Relaxed structures from a DFT study of randomly placed Zr atoms on Si sites in NiSi (Pnma); 12.0 per 100 lattice sites, or 24% of the Si sites

They can include metastable forms, forms that only their symmetry keeps from distorting, and reference structures, such as a clean host or a free molecule. Many lattices were held, and may come from another functional. Learned potentials proposed many of the starting structures, and made any amorphous part.

A periodic cell (96 Ni, 73 Si and 23 Zr atoms), relaxed in PBEsol with the lattice free:
192
Lattice="0.5387 7.4432 -10.6481 -11.0494 -7.2355 -4.7047 -10.9146 6.5502 5.2799" pbc="T T T"
Si -10.171 1.117 -14.043
Ni -10.917 -0.88 -13.209
Ni -11.058 2.906 -13.016
Si -12.559 1.129 -12.916
Zr -14.284 3.522 -12.357
Ni -7.731 1.214 -11.876
Ni -7.645 4.452 -11.847
Si -9.127 -0.894 -11.666
Ni -10.653 0.945 -11.495
Si -9.277 2.819 -11.45
Si -5.999 2.849 -11.472
Si -16.373 5.494 -11.093
Ni -13.185 1.008 -10.774
Si -6.388 5.967 -10.724
Si -11.815 -0.917 -10.638
Si -0.473 6.581 -10.647
Zr -11.794 3.543 -10.496
Si -4 4.973 -10.525
Si -8.963 4.831 -9.984
Ni -14.288 5.096 -9.921
Si -9.903 -2.435 -9.751
Ni -7.464 2.848 -9.775
Si -15.896 3.422 -9.801
Si -15.173 0.76 -9.527
Ni -4.856 2.821 -9.494
Ni -2.439 6.52 -9.469
Zr -8.796 0.516 -9.422
Ni -18.292 3.614 -9.433
Si -12.325 6.256 -9.348
Ni -13.88 2.642 -9.171
Si -8.843 7.907 -9.217
Ni -4.959 6.998 -9.131
Ni -9.95 2.946 -8.984
Ni -13.5 -0.848 -8.946
Si -11.804 1.321 -8.819
Ni -16.704 5.677 -8.847
Si -17.981 7.632 -8.791
Si -12.362 8.729 -8.844
Si -1.508 4.605 -8.679
Ni -7.475 6.185 -8.691
Ni -19.276 5.821 -8.458
Ni -11.027 -0.897 -8.44
Si -6.082 1.233 -8.433
Si -6.258 4.323 -8.388
Ni -4.003 4.832 -8.273
Ni -10.305 5.512 -8.348
Ni -6.788 -0.89 -8.232
Ni -16.688 1.964 -8.092
Si -6.583 8.312 -8.082
Si -3.117 2.798 -7.93
Si -14.606 6.164 -7.829
Si -12.377 -2.799 -7.708
Ni -10.55 7.854 -7.73
Si -8.209 2.664 -7.574
Zr -12.567 4.262 -7.557
Ni -10.02 -3.021 -7.476
Ni -15.355 3.998 -7.53
Ni -16.111 7.725 -7.487
Zr -14.372 9.721 -7.419
Si -17.744 4.185 -7.301
Si -3.257 6.699 -7.326
Si -8.927 -0.956 -7.167
Ni -10.174 1.153 -7.179
Ni -12.742 7.16 -6.953
Ni -4.576 8.537 -6.968
Ni -6.141 10.613 -7.003
Zr -8.826 9.887 -6.886
Ni -10.368 11.854 -6.876
Si -14.25 -1.123 -6.813
Zr -14.017 1.559 -6.82
Si -8.59 5.294 -6.756
Ni -8.128 7.431 -6.617
Si -11.624 9.704 -6.559
Ni -5.088 0.099 -6.495
Ni -7.468 0.821 -6.549
Ni -10.124 3.657 -6.442
Zr -5.168 2.836 -6.296
Ni -2.579 4.597 -6.299
Zr -5.769 5.967 -6.25
Ni -12.871 11.602 -6.25
Ni -16.236 0.076 -6.14
Si -6.713 -1.301 -5.752
Zr -11.275 -0.894 -5.793
Si -11.263 5.683 -5.737
Ni -7.614 3.687 -5.62
Si -10.157 7.866 -5.561
Si -6.51 8.74 -5.579
Zr -16.649 6.029 -5.454
Si -14.581 7.752 -5.522
Ni -13.353 -2.61 -5.385
Ni -8.845 -2.345 -5.363
Si -14.522 3.948 -5.444
Zr -11.002 -4.043 -5.275
Si -9.045 1.774 -5.284
Zr -16.826 2.485 -5.326
Ni -18.636 4.359 -5.05
Ni -12.294 3.74 -5.035
Ni -13.424 -0.096 -4.908
Si -11.659 1.672 -4.906
Ni -13.238 9.515 -4.831
Ni -13.614 5.906 -4.679
Si -4.136 0.986 -4.567
Si -9.546 11.307 -4.589
Ni -2.645 2.713 -4.443
Si -3.957 4.566 -4.37
Ni -7.958 6.067 -4.387
Ni -8.394 8.568 -4.369
Ni -8.187 -0.24 -4.296
Ni -13.315 -4.917 -4.09
Si -15.406 0.3 -4.021
Ni -19.784 2.133 -4.018
Ni -14.025 2.152 -4.014
Ni -10.8 9.417 -3.942
Zr -9.611 3.989 -3.785
Ni -10.437 6.623 -3.805
Ni -5.76 -0.496 -3.749
Si -6.561 4.442 -3.655
Si -10.079 -1.583 -3.564
Ni -7.567 2.251 -3.559
Ni -15.814 4.228 -3.595
Ni -5.067 6.394 -3.628
Si -17.915 0.821 -3.471
Ni -0.36 2.324 -3.522
Ni -5.108 2.71 -3.531
Si -12.54 7.643 -3.543
Si -7.668 -2.191 -3.283
Ni -14.423 -1.685 -3.3
Ni -9.946 1.09 -3.324
Ni -9.237 -4.136 -3.188
Si -12.394 -2.653 -3.229
Si -1.912 0.559 -3.204
Si -12.109 5.018 -3.14
Si -7.01 7.499 -2.845
Ni -11.769 2.761 -2.707
Ni -16.793 -1.008 -2.592
Ni -16.174 1.869 -2.586
Si -3.912 -1.253 -2.452
Zr -12.215 0.149 -2.548
Si -14.413 5.724 -2.473
Zr -18.248 3.292 -2.296
Si -7.399 0.482 -2.235
Si -9.017 6.169 -2.105
Zr -8.842 9.578 -2.044
Si -20.43 0.925 -1.939
Zr -3.166 2.522 -1.917
Ni -5.855 -2.337 -1.83
Si -14.168 2.251 -1.769
Ni -4.895 4.643 -1.825
Ni -11.144 7.407 -1.716
Ni -10.986 10.982 -1.72
Ni -10.573 -2.414 -1.503
Ni -10.653 4.739 -1.354
Si -14.929 -0.96 -1.279
Si -9.564 -0.425 -1.349
Ni -18.233 0.581 -1.267
Ni -0.388 0.818 -1.3
Ni -5.362 0.089 -1.231
Ni -15.718 4.02 -1.181
Ni -13.106 4.257 -1.171
Ni -13.653 7.658 -1.236
Ni -12.954 -1.829 -1.053
Ni -2.75 0.122 -1.091
Zr -6.499 2.831 -1.058
Zr -9.518 2.279 -0.977
Zr -19.596 -1.751 -0.655
Ni -7.738 7.41 -0.711
Si -11.812 9.251 -0.594
Si -12.098 2.252 -0.458
Ni -8.34 4.694 -0.387
Si -6.243 5.697 -0.251
Ni -13.611 0.485 -0.228
Si -12.176 6.108 -0.198
Ni -7.459 0.628 0.134
Si -9.886 7.507 0.114
Ni -11.223 -0.028 0.195
Si -18.714 2.242 0.22
Ni -20.123 0.476 0.348
Zr -16.219 0.826 0.323
Si -4.268 3.732 0.314
Si -4.194 1.131 0.41
Ni -14.248 2.736 0.493
Ni -14.423 5.435 0.493
Si -16.12 3.736 1.117
Ni -8.239 2.587 1.344
Ni -10.763 2.295 1.402
Ni -5.762 2.317 1.485
Si -9.689 4.337 1.506
Ni -8.288 6.338 1.545
Si -6.95 4.346 1.682
Zr -12.513 4.161 1.795
Ni -10.768 6.281 1.785
Ni -17.587 2.315 2.184

A periodic cell (96 Ni, 73 Si and 23 Zr atoms), relaxed in PBEsol with the lattice free:
192
Lattice="-0.0059 -0.1181 -10.4504 -11.3983 -10.0166 -0.1111 -11.6226 10.2466 0.1053" pbc="T T T"
Si -7.099 -4.811 -10.464
Ni -19.599 -0.034 -10.42
Si -5.299 0.819 -10.395
Si -10.447 1.159 -10.313
Si -21.643 1.26 -10.17
Ni -14.967 2.476 -10.153
Ni -14.737 -3.744 -10.108
Si -15.562 4.714 -10.078
Ni -3.312 -0.179 -9.979
Zr -9.977 -5.895 -9.855
Si -16.721 -2.663 -9.942
Si -4.345 -2.418 -9.863
Ni -3.759 2.438 -9.858
Zr -16.73 0.342 -9.796
Si -11.094 4.076 -9.839
Zr -5.323 4.56 -9.822
Si -10.001 -2.61 -9.58
Ni -19.702 2.364 -9.525
Zr -10.589 8.431 -9.542
Ni -17.29 3.336 -9.407
Zr -12.646 -2.395 -9.074
Si -19.346 -1.834 -9.052
Ni -14.961 -1.488 -9.082
Ni -8.282 -1.15 -9.117
Ni -8.63 1.664 -9.147
Zr -13.131 -5.734 -9.045
Ni -10.83 -0.495 -8.899
Ni -5.663 -0.711 -8.834
Ni -11.463 -8.169 -8.671
Ni -6.105 2.146 -8.672
Ni -5.698 -4.547 -8.631
Ni -8.276 -3.982 -8.592
Ni -14.843 6.208 -8.605
Si -12.908 7.212 -8.586
Ni -18.332 -3.766 -8.541
Ni -1.301 -0.623 -8.526
Ni -11.151 2.221 -8.505
Zr -13.246 0.707 -8.449
Si -2.325 1.462 -8.386
Zr -13.412 3.92 -8.407
Zr -8.613 4.137 -8.309
Ni -11.18 5.758 -8.331
Si -7.475 -6.164 -8.154
Ni -10.834 -4.143 -8.197
Si -19.205 0.499 -8.2
Si -15.726 2.118 -8.07
Ni -17.348 -1.581 -7.909
Si -6.92 -2.378 -7.775
Si -9.447 -7.841 -7.686
Si -7.386 0.406 -7.703
Si -3.569 -0.528 -7.63
Si -4.15 3.279 -7.64
Zr -15.284 -3.746 -7.505
Ni -4.766 -2.552 -7.437
Si -22.341 0.176 -7.434
Si -9.355 6.661 -7.387
Si -15.418 -0.211 -7.286
Ni -5.982 4.423 -7.24
Si -9.493 -0.87 -7.12
Ni -20.565 -1.123 -7.026
Si -9.531 1.973 -6.963
Ni -11.526 7.925 -6.988
Ni -11.158 -6.342 -6.863
Ni -17.403 0.868 -6.889
Ni -17.133 3.445 -6.925
Si -15.6 5.072 -6.864
Si -12.563 -4.089 -6.821
Si -9.421 -4.737 -6.673
Ni -10.91 3.897 -6.715
Ni -14.009 7.883 -6.722
Ni -11.311 -2.131 -6.616
Ni -13.821 -1.752 -6.625
Ni -12.476 -9.09 -6.535
Ni -13.731 -5.954 -6.495
Ni -5.519 -0.201 -6.459
Ni -11.299 0.491 -6.521
Si -17.701 -3.439 -6.285
Ni -3.463 1.565 -6.345
Ni -14.708 2.981 -6.319
Ni -8.658 -2.68 -6.124
Ni -8.709 -6.669 -5.956
Zr -6.635 -4.507 -6.009
Ni -19.777 1.13 -6.04
Zr -6.552 2.256 -5.957
Si -12.503 2.48 -6.017
Zr -12.89 5.573 -5.875
Si -18.574 -0.898 -5.795
Ni -7.825 4.929 -5.826
Ni -16.412 -1.341 -5.714
Ni -13.833 0.655 -5.646
Si -4.053 -3.312 -5.464
Ni -8.671 0.55 -5.544
Si -12.685 9.112 -5.375
Si -6.563 -1.911 -5.208
Ni -3.52 -0.965 -5.184
Si -18.316 2.829 -5.208
Si -10.081 5.207 -5.154
Ni -8.421 7.086 -5.196
Si -13.054 -7.493 -5.095
Si -12.36 -0.938 -4.992
Si -10.592 7.655 -4.99
Zr -15.785 -5.886 -4.924
Ni -9.072 3.031 -4.881
Zr -10.466 -8.839 -4.788
Ni -13.55 -3.708 -4.769
Si -15.742 -3.2 -4.815
Si -10.631 -6.073 -4.611
Si -10.324 -2.534 -4.532
Ni -20.396 -0.736 -4.467
Zr -16.218 0.994 -4.502
Si -4.385 1.081 -4.375
Ni -8.902 -4.502 -4.26
Si -10.644 1.161 -4.338
Ni -6.376 0.023 -4.207
Zr -15.944 4.35 -4.185
Ni -13.898 2.809 -4.13
Ni -11.416 3.474 -4.144
Ni -17.794 -3.927 -3.955
Ni -14.511 -1.384 -3.974
Ni -8.534 -1.228 -3.97
Si -7.154 3.973 -3.893
Si -19.255 1.054 -3.717
Ni -8.651 -7.003 -3.618
Ni -5.429 -3.333 -3.621
Ni -14.347 6.807 -3.61
Si -8.01 1.32 -3.477
Ni -11.282 9.114 -3.505
Si -6.899 -5.329 -3.354
Ni -11.287 -4.236 -3.409
Ni -11.602 6.228 -3.439
Si -13.274 -5.399 -3.254
Ni -16.969 -1.582 -3.334
Zr -1.976 0.238 -3.317
Si -19.1 -2.139 -3.196
Ni -5.825 2.295 -3.204
Si -13.219 4.753 -3.224
Ni -12.014 -7.357 -3.13
Ni -14.476 -7.332 -3.122
Si -12.661 -2.426 -2.971
Ni -10.946 -0.797 -3.018
Ni -17.809 2.781 -2.981
Si -7.606 -2.928 -2.853
Zr -13.319 0.805 -2.909
Si -5.125 -1.146 -2.639
Si -9.642 3.024 -2.628
Zr -9.162 5.689 -2.59
Si -12.873 7.981 -2.514
Zr -15.422 -3.676 -2.245
Si -20.832 -0.531 -2.196
Ni -17.642 0.616 -2.086
Si -9.491 -4.535 -1.975
Si -15.575 -0.441 -2.033
Si -15.761 2.099 -1.951
Si -10.194 -7.305 -1.88
Ni -4.08 0.782 -1.856
Ni -11.175 1.491 -1.93
Si -8.955 -0.906 -1.775
Ni -6.588 0.47 -1.776
Si -15.495 6.076 -1.845
Ni -11.12 -9.681 -1.745
Ni -20.093 1.591 -1.689
Ni -11.572 4.037 -1.679
Ni -6.687 4.258 -1.689
Ni -17.805 -3.336 -1.557
Ni -14.488 3.958 -1.613
Ni -3.265 -1.921 -1.499
Si -4.668 3.128 -1.491
Ni -10.914 7.763 -1.515
Ni -8.018 -6.237 -1.37
Ni -11.686 -5.658 -1.347
Ni -10.919 -2.76 -1.278
Ni -8.768 1.341 -1.306
Ni -17.113 4.525 -1.34
Ni -5.78 -3.096 -1.184
Ni -13.887 -1.776 -1.163
Ni -14.202 -5.725 -1.127
Si -17.961 -1.232 -1.057
Ni -19.991 -2.229 -0.93
Si -12.849 -3.874 -0.805
Si -11.888 -0.559 -0.748
Si -18.106 2.35 -0.71
Zr -12.763 -8.105 -0.593
Ni -8.351 -2.82 -0.614
Ni -9.073 3.722 -0.515
Zr -12.9 6.108 -0.522
Si -1.374 -1.017 -0.419
Ni -14.136 0.462 -0.429
Si -12.768 2.508 -0.385
Si -6.69 -1.232 -0.323
Si -7.105 2.507 -0.311
Ni -10.083 5.983 -0.151
Si -7.834 5.695 -0.06

A periodic cell (96 Ni, 73 Si and 23 Zr atoms), relaxed in PBEsol with the lattice free:
192
Lattice="5.3877 -0.32 -10.6578 10.5777 7.175 5.4319 5.4746 -14.3445 -0.3476" pbc="T T T"
Ni 7.467 -4.146 -10.476
Zr 11.379 -13.576 -10.103
Ni 7.494 -1.415 -9.799
Si 11.535 -10.74 -9.582
Ni 11.181 -8.458 -9.144
Zr 8.75 -9.973 -8.921
Si 9.433 -7.08 -8.937
Si 8.893 -2.95 -8.868
Si 8.56 0.574 -8.89
Ni 10.462 -4.903 -8.818
Ni 5.209 -1.47 -8.692
Si 7.295 -4.831 -8.336
Ni 10.234 -12.048 -8.207
Si 7.212 -7.588 -8.153
Si 14.326 -6.371 -8.024
Si 12.003 -0.782 -7.638
Ni 10.839 -2.813 -7.545
Ni 13.507 -2.574 -7.549
Si 12.607 -8.126 -7.425
Ni 5.759 -3.527 -7.372
Zr 12.857 -12.278 -7.309
Ni 11.491 -10.143 -7.304
Si 12.363 -4.644 -7.269
Ni 16.165 -9.434 -7.23
Ni 16.447 -6.674 -7.232
Ni 10.269 0.838 -7.206
Ni 10.951 -6.557 -7.058
Zr 7.409 -1.075 -7.093
Ni 12.766 1.32 -6.98
Ni 8.494 -6.077 -6.897
Ni 8.404 -3.477 -6.716
Ni 13.031 4.171 -6.585
Ni 5.352 0.236 -6.5
Zr 9.712 -8.605 -6.369
Ni 13.786 -9.78 -6.264
Zr 3.96 -2.022 -6.301
Si 14.605 2.303 -6.058
Ni 13.204 -6.428 -6.042
Zr 15.064 -4.528 -5.984
Ni 18.238 -3.166 -6.031
Si 9.913 -1.387 -6.007
Ni 7.814 -10.43 -5.932
Ni 7.103 -7.931 -5.894
Si 15.062 -7.886 -5.897
Si 10.073 -4.831 -5.834
Si 9.77 2.818 -5.798
Si 14.443 -1.798 -5.566
Zr 10.025 -12.117 -5.471
Si 16.789 0.883 -5.492
Si 6.76 -5.847 -5.353
Si 6.483 -3.037 -5.218
Si 17.127 -6.487 -5.065
Zr 12.025 -3.051 -5.108
Ni 9.149 0.646 -5.093
Si 11.57 0.598 -5.101
Si 11.949 -10.022 -4.996
Si 16.304 4.448 -5.019
Ni 18.289 -0.778 -4.925
Si 6.068 -9.579 -4.809
Si 11.648 4.415 -4.783
Ni 18.792 -8.221 -4.662
Si 11.381 -6.813 -4.693
Si 6.938 0.536 -4.715
Si 16.626 -2.508 -4.623
Ni 8.16 -1.666 -4.46
Ni 8.225 -4.404 -4.406
Ni 12.98 2.373 -4.431
Ni 18.935 -5.438 -4.304
Ni 13.503 -8.101 -4.197
Si 9.146 -9.909 -4.081
Ni 5.651 -1.215 -4.12
Si 3.422 -0.464 -4.149
Ni 15.752 -0.473 -3.983
Ni 15.733 2.324 -4.044
Ni 7.936 2.603 -3.984
Ni 12.98 -5.292 -3.923
Ni 13.05 -0.973 -3.88
Ni 16.1 -8.29 -3.838
Ni 5.701 -4.688 -3.834
Ni 10.544 -1.06 -3.827
Ni 5.817 -7.432 -3.697
Si 15.021 -6.146 -3.742
Zr 8.709 -7.002 -3.645
Ni 16.738 -4.541 -3.615
Ni 10.548 2.749 -3.582
Ni 7.33 -11.024 -3.455
Ni 10.931 -8.64 -3.482
Ni 10.569 -4.953 -3.55
Si 14.271 4.028 -3.403
Ni 9.119 -13.003 -3.169
Si 14.541 -10 -3.201
Zr 3.528 -3.311 -3.218
Ni 10.97 -11.086 -3.149
Zr 14.38 -3.188 -3.088
Si 19.857 -6.991 -3.016
Si 9.325 -3.018 -3.005
Si 14.128 0.86 -3.035
Si 9.382 0.84 -2.855
Ni 11.779 0.699 -2.6
Si 6.804 -9.023 -2.47
Ni 11.56 -2.868 -2.46
Ni 6.061 0.838 -2.526
Si 17.71 -8.283 -2.35
Si 7.248 -1.22 -2.309
Si 7.274 -4.671 -2.213
Ni 16.741 -2.31 -2.191
Si 12.421 2.87 -2.192
Si 12.788 -8.543 -2.117
Si 4.569 -0.854 -2.083
Si 18.408 -4.926 -2.029
Ni 13.885 -6.607 -1.89
Ni 16.412 -6.416 -1.937
Zr 1.664 -1.062 -1.933
Ni 16.109 1.1 -1.885
Si 7.419 -12.654 -1.827
Ni 8.95 -9.77 -1.842
Si 12.347 -4.812 -1.807
Ni 5.682 -2.993 -1.836
Ni 11.283 -6.884 -1.678
Ni 5.252 -5.66 -1.712
Si 12.916 -1.221 -1.582
Si 7.372 2.725 -1.593
Ni 7.332 -6.871 -1.477
Si 9.93 -11.806 -1.354
Ni 10.853 4.389 -1.368
Ni 6.184 -10.877 -1.261
Si 16.097 -4.263 -1.206
Ni 18.807 -6.837 -1.05
Zr 10.002 -1.199 -1.133
Zr 4.651 -8.142 -0.982
Ni 8.047 0.612 -0.979
Ni 14.005 -9.949 -0.86
Zr 9.62 -4.891 -0.88
Ni 7.931 -2.889 -0.859
Si 9.342 -7.776 -0.804
Ni 13.473 1.005 -0.767
Si 15.416 -8.025 -0.709
Ni 14.651 -2.589 -0.546
Si 15.332 -0.488 -0.508
Ni 3.848 -2.103 -0.436
Ni 3.63 0.494 -0.434
Zr 10.275 1.973 -0.379
Zr 11.285 -9.698 -0.257
Si 4.224 -4.349 -0.312
Si 15.036 2.578 -0.316
Ni 7.312 -9.012 -0.249
Ni 14.127 -4.947 -0.14
Ni 12.802 3.335 -0.075
Si 6.072 0.584 -0.027
Ni 8.114 -11.504 0.205
Ni 13.269 -7.756 0.353
Si 6.128 -6.027 0.399
Si 11.995 -5.785 0.362
Zr 12.132 -2.988 0.462
Si 5.956 -2.712 0.524
Si 11.98 -0.201 0.463
Ni 12.157 5.72 0.473
Zr 17.108 -5.904 0.726
Ni 7.57 -1.136 0.883
Ni 7.477 2.597 0.852
Ni 8.032 -7.063 0.968
Ni 10.595 -7.389 1.14
Si 9.332 -2.784 1.064
Ni 4.969 2.142 1.136
Ni 7.667 -4.363 1.261
Ni 14.003 -1.045 1.265
Si 11.089 4.055 1.356
Ni 4.91 -0.669 1.452
Ni 10.083 -0.677 1.516
Ni 15.593 -8.04 1.552
Si 14.348 -6.163 1.727
Ni 10.387 -4.721 1.659
Si 8.409 0.753 1.695
Ni 12.232 1.723 1.678
Zr 8.856 -9.514 1.758
Si 8.42 4.497 1.808
Si 14.419 1.004 2.026
Zr 14.738 -3.441 2.222
Ni 9.765 2.403 2.324
Si 12.5 -7.88 2.547
Si 6.033 3.283 2.725
Si 12.181 -4.272 2.961
Ni 10.591 -2.541 3.081
Zr 12.215 -0.719 3.197
Ni 15.847 -5.951 3.394
Si 11.793 3.125 3.482
Ni 9.994 4.505 3.519
Ni 9.641 0.316 3.823
Ni 13.459 -6.018 3.92
Ni 13.321 1.508 3.991
Si 14.861 -7.899 4.105
Si 14.735 -4.081 4.855
